Simulation summary

CdxZn1−xSnAs2 (x = 0.5) (space group I-42d), random solid solution
functional: r²SCAN+rVV10
ΔE_mix: 5.8 meV/atom
interaction parameter Ω: 0.093 eV per shared site
theoretical density: 5.61 g/cm3
(V − V_Vegard)/V_Vegard: 0.0 %

Ge0.943Pb0.057Te (space group R3m), random alloy
functional: r²SCAN+rVV10
ΔE_mix: 7.5 meV/atom
interaction parameter Ω: 0.279 eV per shared site
theoretical density: 6.23 g/cm3
(V − V_Vegard)/V_Vegard: 0.6 %

PbxCa1−xSe (x = 0.244) (space group Fm-3m), random solid solution
functional: r²SCAN+rVV10
ΔE_mix: 14.3 meV/atom
interaction parameter Ω: 0.155 eV per shared site
theoretical density: 4.98 g/cm3
(V − V_Vegard)/V_Vegard: 0.6 %

AgIn(Te1−xSx)2 (x = 0.9) (space group I-42d), random solid solution
functional: r²SCAN+rVV10
ΔE_mix: 8.5 meV/atom
interaction parameter Ω: 0.188 eV per shared site
theoretical density: 5.08 g/cm3
(V − V_Vegard)/V_Vegard: -0.4 %